Calculated properties

Ir1 O6 Y2 (space group P2_1/c) by Boltzmann equation in r2SCAN → off-diagonal share of the lattice thermal conductivity at room temperature from r2SCAN Boltzmann transport 8.67 %, mean fractional phonon linewidth at room temperature from r²SCAN Boltzmann transport calculations 2.71 %
BaNb8O14 (space group Pbam) by HSE → calculated direct gap Eg^dir 0.86 eV
C1 Ga1 Hf2 (space group P6_3/mmc) by G0W0 from r2SCAN → G0W0 electron lifetime at 2 eV 9.1 fs, electron IMFP at 2 eV (G0W0) 5.9 nm, electron IMFP at 5 eV (G0W0) 1.0 nm, hot-hole lifetime at 2 eV (G0W0) 5.5 fs, inelastic mean free path (IMFP) of 2 eV holes from G₀W₀ 2.08 nm
Ca1 In4 Y3 (space group R-3m), (11-23) surface plane by r2SCAN+rVV10 (remark: perhaps lowered by a distortion) → specific surface energy 1.1 J/m^2
Al3 Ni1 Zr2 (space group R-3m) by r²SCAN → magnetic moment per atom 0.0 μB/atom
β-NaFeO2-type LiInSe2 by r2SCANh → E_f -1.1 eV per atom
As1 Sc2 Se1 (space group I4_1/amd) by r²SCAN → lowest of the three principal plasma energies 3.62 eV, intermediate principal plasma energy normalized to the largest 1, flat-surface solar absorptance 58 %, visible light transmittance of a film 10 nm thick 53 %, localised surface plasmon Q factor (−ε1/ε2) for 633 nm light 0.00, R(633 nm) 26 %
epsilon-Bi2O3 by r²SCAN → D_calc 8.51 g/cc, signed distance to the hull of all other phases (positive above) -40 meV atom⁻¹, cohesion energy 3.90 eV per atom [measured: Bi2O3 (P21/c): cohesive energy = 1735.6 kJ/mol (298 K, standard enthalpy of atomisation); Bi2O3 (α (bismite), P21/c): density = 9.371 g/cm³ (298 K, X-ray density)]
Cu1 Mn1 Ni1 O4 (space group P4_322) by r2SCAN+U → shear modulus μ 66 GPa, E-modulus 176 GPa
ordered Ta0.5Nb0.5B (space group Amm2) by r²SCAN → electrical resistivity due to phonon scattering at room temperature in the direction of highest conductivity, calculated with r²SCAN 8.41 uOhm cm, resistivity ratio of the least conductive to the most conductive direction at the r2SCAN level 1.49, phonon-limited resistivity at 77 K from the Ziman formula (r2SCAN) 0.78 uOhm cm, phonon-limited temperature coefficient of resistivity α (r2SCAN, 300 K) 0.447 % per K, Drude relaxation time at room temperature (r2SCAN) 20.9 fs, ħω_p (r²SCAN) 4.93 eV
ordered CaTe0.25S0.75 (space group Pm-3m), (110) surface plane by r²SCAN → specific surface energy 0.5 J/m^2
Dy3 Mg1 Mn4 Si4 (space group P4mm) by r2SCAN+DMFT at 600 K with a fixed double counting → change in resistivity ρ on lowering the assumed scattering rate from Γ to Γ/10 4 %, paramagnetic-state power factor at 600 K from dynamical mean-field theory 0.0 μW/(cm K²), paramagnetic DMFT electronic thermal conductivity at 600 K 6.0 W/mK